First-principles data

* rhombohedral Ga2AsBr in R3m, no. 160, -0.5% (0001) biaxial strain: DFT (LDA) (remark: without LO-TO splitting) highest Γ-point phonon frequency 288 cm⁻¹
* Sr$_{2}$ZrTiO$_{6}$ in Fm$\bar{3}$m, at the lattice parameters of Ba$_{2}$ZrTiO$_{6}$: MACE-MPA-0 (machine-learned potential) lowest optical phonon frequency at Γ (imaginary shown as negative) -114.1 cm⁻¹